Within r2SCAN on r2SCAN+rVV10 geometries, a surface Ga atom (bonded to 3 O, and to C of the adsorbate; 0.1 Å above the adsorbate-free surface's top heavy atom) beside reacted GaMe3 (split into C2H6Ga (on O) and CH3 (on Ga)) on clean β-Ga2O3(010) surface (coverage 0.73 per nm²) (remark: the surface is metastable, as it has a lower form; other products may be lower) is found to have a Bader effective charge of gallium in the ground state of 1.68 e and a QTAIM charge of Ga in the presence of the core hole, including the hole's charge of 2.04 e.